First-principles data

Zr<sub>4</sub>NiS<sub>8</sub> in C2/m, #12, neutral sulfur-site vacancy (V<sub>S</sub>) (site 3 of 3), pure-element reservoirs, 26-atom supercell by BEEF-vdW (remark: doubtful: it includes the strain energy of another functional's geometry) => formation energy 3.35 eV
SnTiF<sub>6</sub> in C2/c, #15, neutral tin-on-titanium antisite (Sn<sub>Ti</sub>), pure-element reservoirs, 48-atom supercell by r²SCAN+D3(BJ) => formation energy 4.69 eV
WMo<sub>3</sub>Se<sub>7</sub>Te in Pm, #6, neutral selenium-site vacancy (V<sub>Se</sub>) (site 7 of 7), pure-element reservoirs, 24-atom supercell by rev-vdW-DF2 (remark: doubtful: it includes the strain energy of another functional's geometry) => formation energy 2.94 eV
HfTa4Nb2C7 in C2/m, neutral Ta-on-Nb antisite, 28-atom cell, from the pure elements by PET-OMAD-S (machine-learned potential) => formation energy -0.11 eV
PtAu<sub>4</sub>Ag in Cmc2<sub>1</sub>, #36, neutral silver-on-gold antisite (Ag<sub>Au</sub>) (next to 3 Ag, 7 Au and 2 Pt), pure-element reservoirs, 36-atom supercell by rev-vdW-DF2 (remark: doubtful: it includes the strain energy of another functional's geometry) => formation energy -0.06 eV
TlMnSbI<sub>6</sub> in P312, #149, neutral iodine-site vacancy (V<sub>I</sub>), pure-element reservoirs, 27-atom supercell by r²SCAN+rVV10 => formation energy 2.18 eV
La<sub>7</sub>In in Fm-3m, #225, neutral lanthanum-site vacancy (V<sub>La</sub>) (next to 2 In and 10 La), in the lanthanum-rich limit, using a cell of 32 atoms by GGA-PBEsol => formation energy 1.54 eV
Mo<sub>3</sub>VS<sub>6</sub>Se<sub>2</sub> in P3m1, #156, neutral oxygen at an interstitial site (O<sub>i</sub>), pure-element reservoirs, 36-atom supercell by r²SCAN+D3(BJ) (remark: doubtful: the cells may differ in a second way, such as a distortion that only some of them made, so their differences needn't come from the stated change) => formation energy -0.68 eV
Ba<sub>2</sub>AgZn<sub>4</sub>Ge<sub>3</sub> in P-4m2, #115, neutral silver-site vacancy (V<sub>Ag</sub>), pure-element reservoirs, 40-atom supercell by MS-PBEl (remark: doubtful: it includes the strain energy of another functional's geometry) => formation energy 0.27 eV
WMo3S2Te6 in Cm, neutral Te vacancy (site 3 of 6), 24-atom cell, from the pure elements by LDA (remark: doubtful: it includes the strain energy of another functional's geometry) => formation energy 3.16 eV
ScNi<sub>2</sub>Zn<sub>10</sub> in P-1, #2, neutral scandium-on-nickel antisite (Sc<sub>Ni</sub>) (site 2 of 2), pure-element reservoirs, 26-atom supercell by HSE06 (remark: doubtful: it includes the strain energy of another functional's geometry) => formation energy 1.36 eV
Y<sub>2</sub>Au<sub>3</sub>AgGa<sub>4</sub> in P-4m2, #115, neutral gold-on-yttrium antisite (Au<sub>Y</sub>), pure-element reservoirs, 30-atom supercell by HSE06 (remark: doubtful: it includes the strain energy of another functional's geometry) => formation energy 3.53 eV